Calculated properties

With GGA-PBEsol, we obtain for TiO2 in the rutile structure with Ti partially replaced by Be and Sb (1 and 2, respectively, in 8 formula units) (lowest arrangement found, stress-free, space group P1) (remark: not checked against measurements; the rutile cell is partly reconstructed) a lowest zone-center optical phonon (24-atom cell, no LO-TO splitting) of 95 cm-1 and a highest zone-center optical phonon (24-atom cell, no LO-TO splitting) of 857 cm-1. Calculations on the N_O defect in a-In-Ga-Zn-O with a cation ratio of In:Ga:Zn = 10:1:1 (at an O site originally bonded to In at 2.07 Å, In at 2.10 Å, In at 2.16 Å, Fermi level at the conduction band minimum, against ½N2 and ½O2) with r2SCAN meta-GGA (remark: a learned potential made the glass; not checked against measurements, and a related check on crystals missed; a single hole may be bound too weakly; one site in one model) yield a formation energy (charge 0) of 4.46 eV. With DFT-LDA, we obtain for monoclinic (P21/c) Hf0.5Zr0.5O2 with Ti on 12.5% of the cation sites (clamped to the polar phase's (001) plane at 0% biaxial strain, in its own lowest orientation, one quasi-random Hf14Zr14Ti4O64 cell) (remark: not checked against measurements) a shortest edge of the pseudocubic cell of 4.953 Å, a middle edge of the pseudocubic cell of 5.171 Å and a longest edge of the pseudocubic cell of 5.185 Å. Calculations on gaseous Pt(PF3)2 (name: bis(trifluorophosphine)platinum) with B2GP-PLYP-D3(BJ)//ωB97X-D3(BJ) (remark: not checked against measurements) yield a vertical ionization energy of 9.45 eV, an adiabatic ionization energy of 8.75 eV, a vertical electron affinity of 0.71 eV, an adiabatic electron affinity of 1.08 eV and an anion vertical detachment energy of 1.45 eV.